perovskite SrTiO3 with 2 Y for Sr and 1 Sr vacancy in 4 formula units (lowest arrangement found, stress-free, space group Pm) was studied in r²SCAN+rVV10 (remark: not checked against measurements), where its relative contribution of O orbitals to the VB edge equals 0.94, its Ti character of the CBM equals 0.92 and its O character of the CBM equals 0.05.
one Zn atom on suspended single-layer 1T-HfS2 with a closest-spaced pair of V_S, one per face was studied in HSE06+rVV10 on r²SCAN+rVV10 geometries (remark: not checked against measurements), where its activation energy for penetration of the sheet from the site where it lands equals 1.02 eV.